Calculated properties

GGA-PBEsol gives BaTiP2 (R-3m) (on the lattice of BaHfP2) an average DOS within approximately ±0.2 eV of the Fermi level of 0.292 states/eV per atom and an average Fermi velocity of 4.621 10⁵ m/s. rVV10 predicts that Zr6C3N (C2) has an average DOS within approximately ±0.2 eV of the Fermi level of 0.476 states/eV per atom. r2SCAN meta-GGA predicts that TaCoNi2 (Pmmn) has an average DOS within approximately ±0.2 eV of the Fermi level of 0.550 states/eV per atom and a total-energy difference E − E_Amm2 of 29.07 meV atom⁻¹. r2SCAN meta-GGA predicts that K2BaPtO4 (I-4m2) (biaxially strained by -2% in the (001) plane) has an average DOS within approximately ±0.2 eV of the Fermi level of 1.329 states/eV per atom, an energy relative to the unstrained structure of 8.794 meV atom⁻¹ and a mean in-plane stress (negative in compression) of -4.263 GPa. r²SCAN+rVV10 predicts that ordered ScCu2Si0.5Ge0.5C (Amm2) has an average DOS within approximately ±0.2 eV of the Fermi level of 0.399 states/eV per atom. GGA-PBEsol gives HfTa2CrC3 (R3m) (cell parameters taken from HfTa2NbC3) an average DOS within approximately ±0.2 eV of the Fermi level of 0.658 states/eV per atom, a DOS spin polarization near E_F of -6.35 % and a highest spin magnetic moment among all atomic sites of 1.665 μB. MS-B86bl gives CuNiO2 (I4_122) (biaxially strained by +1% in the (100) plane) an average DOS within approximately ±0.2 eV of the Fermi level of 0.622 states/eV per atom. r²SCAN+rVV10 gives Hf3Zr3PdSb2 (P-62m) an average DOS within approximately ±0.2 eV of the Fermi level of 0.573 states/eV per atom. HSE06 hybrid DFT gives Lu3Ru2Zn4 (C2/m) (cell parameters taken from La3Ru2Zn4) an average DOS within approximately ±0.2 eV of the Fermi level of 0.421 states/eV per atom. DFT-LDA predicts that Fe6Al2N (P4/mmm) has an average DOS within approximately ±0.2 eV of the Fermi level of 0.840 states/eV per atom, a DOS spin polarization near E_F of -26.19 % and a highest spin magnetic moment among all atomic sites of 1.960 μB. HSE06 hybrid DFT gives RuSi (ruthenium monosilicide) (Pmmn) an average DOS within approximately ±0.2 eV of the Fermi level of 0.292 states/eV per atom and an average Fermi velocity of 6.254 10⁵ m/s. GGA-PBEsol gives Hf3SiO (Cmcm) (shear strain of +6.75% between the [100] and [010] directions) an average DOS within approximately ±0.2 eV of the Fermi level of 0.318 states/eV per atom, an energy relative to the unstrained structure of 28.94 meV atom⁻¹ and a τ_shear of 8.892 GPa.